Calculated properties

[MS-B86bl] chalcopyrite zinc tin nitride, under 7.5 GPa pressure (remark: doubtful: the gap is so narrow that the bands may be crossed or inverted): calculated minimum direct band gap = 0.078 eV
[HSE06 hybrid DFT] Lu5InWO12 (P1): calculated minimum direct band gap = 4.393 eV
[GW (G0W0 from r2SCAN)] ordered Sn0.75Ge0.25O2 (P-4m2), biaxially strained by -2% in the (110) plane: calculated minimum direct band gap = 3.884 eV
[r2SCAN0] ordered Ca2NCl0.5I0.5 (P-6m2), uniaxial [11-20] strain of -3%, laterally clamped: calculated minimum direct band gap = 4.474 eV
[HSE06 hybrid DFT] Ga2Al2N3P (Cmm2): calculated minimum direct band gap = 0.899 eV
[DD-RSH-CAM] SrCa2N2 (P-3m1): calculated minimum direct band gap = 3.146 eV
[PBEsol+U] Mg2CdZnO4 (Cm), +1% biaxial strain in the (001) plane: calculated minimum direct band gap = 1.518 eV
[TASK] KCuCl2 (R-3m), (0001)-plane biaxial strain: +2%, cell clamped out of plane: calculated minimum direct band gap = 4.845 eV
[PBE0] MoCl6 (P-31m): calculated minimum direct band gap = 2.797 eV
[MN15-L] KAlS2 (I-42d): calculated minimum direct band gap = 4.606 eV
[DFT (PBEsol)] HgZn4Te5 (R3m), +3% uniaxial strain along [1-100]: calculated minimum direct band gap = 0.314 eV
[DD-r2SCANH] Lu4Te3SeS3 (C2): calculated minimum direct band gap = 2.306 eV
[HSE06 hybrid DFT] ordered Cs0.5Rb1.5TlAgTe2 (Pm), keeping the CsRb3Tl2In2Te4 lattice: calculated minimum direct band gap = 1.869 eV
[HSE06 hybrid DFT] aluminum antimonate (AlSbO4) (P2/c): calculated minimum direct band gap = 4.321 eV
[evGW@r2SCAN] CaZn3S2Se2 (R3m): calculated minimum direct band gap = 2.893 eV
[DD-r2SCANH] AuAlTe2 (I-42d): calculated minimum direct band gap = 1.202 eV
[HSE06+D3] AuPS2 (Pm), biaxially strained by -1% in the (100) plane: calculated minimum direct band gap = 1.781 eV, E_strain = 1.876 meV atom⁻¹, direction-averaged in-plane stress σ_ip (positive for tension) = -1.285 GPa
[DD-r2SCANH] RbLiMgSe2 (I-4m2): calculated minimum direct band gap = 4.637 eV
[HISS] Sr2In2O2Te3 (C2/m): calculated minimum direct band gap = 1.754 eV, harmonic average of the effective mass of holes over crystal directions = 0.308 m₀
[HSE06 hybrid DFT] MgGa2S4 (Cmcm): calculated minimum direct band gap = 1.278 eV, harmonic average of the effective mass of holes over crystal directions = 0.567 m₀
[HSE06 hybrid DFT] K2HgSe (Fm-3m): calculated minimum direct band gap = 2.434 eV
[DFT (PBEsol)] Sr2GeS4 (P21/m): calculated minimum direct band gap = 2.237 eV
[DFT (PBEsol)] Ga2Te3 (I41md): calculated minimum direct band gap = 1.058 eV
[r2SCAN+D3(BJ)] HgGaBr4 (P-1), keeping the HgGaCl4 lattice: calculated minimum direct band gap = 2.768 eV
[AM05] LuTl2InCl6 (R3): calculated minimum direct band gap = 3.670 eV
[HSE06 hybrid DFT] ordered Mg0.75Zn0.25Se0.5Te0.5 (R3m): calculated minimum direct band gap = 2.230 eV, harmonic average of the effective mass of holes over crystal directions = 0.395 m₀
[r2SCAN meta-GGA] ordered Ga0.2Al0.8N (Imm2), -0.5% uniaxial deformation along [100]: calculated minimum direct band gap = 3.757 eV
[evGW0@r2SCAN] 2H-gallium(II) sulfide, +2.4% [1-100]/[0001] shear strain: calculated minimum direct band gap = 3.369 eV; vs lab value: unstrained GaS (hexagonal, P63/mmc): smallest direct gap = 3.05 eV
[GW (G0W0 from r2SCAN)] ordered ZnSiP0.5As1.5 (C2), biaxially strained by +3% in the (001) plane: calculated minimum direct band gap = 1.745 eV
[r2SCAN+D3(BJ)] Hf2SnS2Se4 (P3m1), uniaxial [11-20] strain of +2%, laterally clamped: calculated minimum direct band gap = 1.622 eV
[evGW@r2SCAN] ferroelectric lithium niobate (R3c), (11-20)-plane biaxial strain: +1%, cell clamped out of plane: calculated minimum direct band gap = 5.989 eV; vs lab value: unstrained LiNbO3 (R3c): smallest direct gap = 4.0 eV (single crystal, 298 K, direct transition)
[HISS+SOC] ordered In0.25Ga0.75P0.75As0.25 (Cm): calculated minimum direct band gap = 2.141 eV